Computed values

monoclinic Pb3Ta2O8 (C2, monoclinic) was studied in PBEsol, where its calculated density equals 9.495 g/cm³, its mean NN distance equals 1.993 Å, its a-axis length equals 9.901 Å, its lattice parameter b equals 5.843 Å, its c-axis lattice parameter equals 7.774 Å and its angle between the a and c axes of the conventional cell equals 120.2 degrees.

Within revPBE, LiMg (P4/mmm) is found to have a c-axis resistivity–mean free path product of 10.19 10⁻¹⁶ Ω m².

rhombohedral Na2FI (R-3m, rhombohedral) was studied in r2SCAN, where its mean electronic dielectric constant ε_∞ equals 2.797.

Within PBE, monoclinic Ba2SrTi3O9 (Pm, monoclinic) (under biaxial strain of +0.8% in the (001) plane) is found to have a CBM effective mass of 0.83 m₀.

Within PBE, orthorhombic Sr2BiTaO6 (Pmm2, orthorhombic) is found to have a CBM effective mass of 2.58 m₀.

monoclinic CoNi3Si4 (Pm, monoclinic) (+1% [010] uniaxial strain) was studied in PBE, where its electronic DOS in a window of about ±0.2 eV centered on the Fermi energy equals 0.292 states/eV per atom and its uniaxial stress (tension positive) equals 0.270 GPa.

Within LAK, pyrite-type cobalt ditelluride is found to have an electronic DOS in a window of about ±0.4 eV centered on the Fermi energy of 0.657 states/eV per atom.

Within PBEsol, monoclinic H2CdSiO4 (Pm, monoclinic) is found to have a CBM effective mass of 0.34 m₀.

Within PBEsol, monoclinic ordered Hf0.5Ti0.5Si0.5Ge0.5 (Pm, monoclinic) is found to have an electronic DOS in a window of about ±0.2 eV centered on the Fermi energy of 0.257 states/eV per atom.

orthorhombic Fe3CoPd3Ni5 (Pmm2, orthorhombic) was studied in PBE, where its atomic volume equals 12.4 Å³/atom.

trigonal ordered SnS1.5Se0.5 (P3m1, trigonal) (under biaxial strain of -1.2% in the (0001) plane) was studied in PBE+D3(BJ), where its CBM effective mass equals 0.33 m₀.

Within PBEsol, trigonal ordered PbSi0.5Ge1.5 (P3m1, trigonal) is found to have an electronic DOS in a window of about ±0.4 eV centered on the Fermi energy of 0.192 states/eV per atom.

Within PBE, trigonal ordered ScTa0.5Nb0.5N2 (P3m1, trigonal) is found to have an electronic DOS in a window of about ±0.4 eV centered on the Fermi energy of 0.123 states/eV per atom.

Within r2SCAN, rhombohedral Ge7SeTe6 (R3, rhombohedral) (under biaxial strain of -3.6% in the (0001) plane) (remark: doubtful: the gap is so narrow that the bands may be crossed or inverted) is found to have a theoretical minimum direct band gap of 0.640 eV.

hexagonal tantalum carbide (P6_3mc, hexagonal) was studied in PBEsol, where its electronic DOS in a window of about ±0.4 eV centered on the Fermi energy equals 0.373 states/eV per atom.

Within MACE-MPA-0 (machine-learned potential), orthorhombic ordered Zn0.25Hg0.75S0.75Te0.25 (Pmm2, orthorhombic) (remark: without LO-TO splitting) is found to have a highest-frequency Γ mode without LO–TO splitting of 204 1/cm.

Within LDA, Ba2NbTiO6 (P4/mmm) (-1% biaxial strain in the (110) plane) is found to have an electronic DOS in a window of about ±0.2 eV centered on the Fermi energy of 0.186 states/eV per atom, an elastic strain energy of 3.116 meV/atom and a mean in-plane normal stress in the tension-positive convention of -3.994 GPa.

orthorhombic TiPtSi2 (Pmmm, orthorhombic) was studied in PBEsol, where its formation energy per atom equals -0.66 eV/atom.

Within PBE, orthorhombic W2CrB2 (Pnnm, orthorhombic) is found to have a total magnetic moment per atom of 0.00 μ_B/atom.

Within PBE+D3(BJ), monoclinic ordered W0.75Mo0.25Te2 (Pm, monoclinic) (uniaxial ε_[100] = -3%, ε_⊥ = 0) is found to have a theoretical band gap of 0.00 eV.

Within PBEsol, orthorhombic KBiHf2O6 (Amm2, orthorhombic) (under biaxial strain of -0.75% in the (100) plane) is found to have a CBM effective mass of 1.04 m₀.

Within MACE-MPA-0 (machine-learned potential), orthorhombic Ba2SrHfTi2O9 (Cmmm, orthorhombic) (under biaxial strain of +1% in the (001) plane) is found to have an atomic volume of 13.6 Å³/atom.

Within LDA, orthorhombic ordered K0.5Li0.5HO (Amm2, orthorhombic) (6 GPa) is found to have a theoretical band gap of 3.42 eV.

orthorhombic ordered Ta0.25Nb0.75W (Cmmm, orthorhombic) was studied in PBEsol, where its atomic volume equals 16.5 Å³/atom.